formula, space group, system, method, remark, average electron effective mass [m0]
CsRbAg2Cd2Se4, "P-4m2, tetragonal", "superlattice, 1/1 stacking", DFT-HSE06, -, 0.19
GaBiAl2O6, "R3, rhombohedral", "superlattice, 1/1 stacking", DFT-PBEsol, -, 0.59
chalcopyrite CdSiAs2, I-42d, -, DFT-r2SCAN, -, 0.08
RbKO2, "C2/m, monoclinic", "superlattice, 2/2 stacking", DFT-r2SCAN, -, 1.10
CdInSbSe, "R3m, rhombohedral", -, MVS, -, 0.14
ScHBr2, "P63/mmc, hexagonal", -, rev-vdW-DF2, -, 1.50
NaLiCa2Cl6, "R3, rhombohedral", "superlattice, 1/1 stacking", DFT-r2SCAN, -, 0.44
LiNbRuPb, "F-43m, cubic", -, DFT (LDA), -, 0.40
Si2Ge2N4SO, "Cm, monoclinic", "superlattice, 2/2 stacking", MGGAC, -, 0.41
CsKV2N4, "F-43m, cubic", -, DFT-PBEsol, -, 0.20
CsAuTe, "Cmcm, orthorhombic", -, DFT-HSE06, doubtful, 0.45
RbKAgP, "Ama2, orthorhombic", -, DFT-PBEsol, -, 0.37
Mg3ZnSeSTe2, "Pmm2, orthorhombic", "superlattice, 1/1 stacking", DFT-PBEsol, -, 0.19
YSeF, "C2/m, monoclinic", -, DFT-r2SCAN, -, 0.72
Sr4SeSTe2, Pmm2, -, MS1, doubtful, 0.39
NaLiLaBiSe4, Pm, 2 + 2 superlattice, DFT-PBEsol, doubtful, 0.32
Ir2TeSeF2, "P3m1, trigonal", "superlattice, 1/1 stacking", mTASK, -, 1.15
Si4N4SO, "Cm, monoclinic", -, MGGAC, -, 0.76
MgSnO3, Cmcm, -, DFT-r2SCAN, -, 0.27
3C-GeC, -, -, TASK, -, 0.30
perovskite-type RbNbO3, Amm2, -, mBJ, -, 0.80
BaSrTi2O6, Pmm2, 1 + 1 superlattice, DFT (LDA), -, 0.60
MgGa2Se4, "P-42m, tetragonal", -, SCAN, -, 0.17
ReGaSi, "P4/nmm, tetragonal", -, DFT-HSE06, -, 0.48
CsLuTe2, R-3m, -, DFT-PBEsol, -, 0.39
Cd2MgSe2Te, "Imm2, orthorhombic", -, DFT-HSE06, -, 0.14
PbSnSSe, "Cm, monoclinic", -, rev-vdW-DF2, doubtful, 0.22
Zn2SeS, "P-4m2, tetragonal", "superlattice, 3/3 stacking", DFT-r2SCAN, -, 0.16
fergusonite YNbO4, -, -, DFT-r2SCAN, doubtful, 1.61
TlRbLi2Se2, "P4mm, tetragonal", -, DFT-r2SCAN, -, 0.56
TiSiO4, "I41md, tetragonal", -, rSCAN, -, 2.23
FrCsPtH2, "I4mm, tetragonal", "superlattice, 3/3 stacking", DFT-r2SCAN, -, 0.41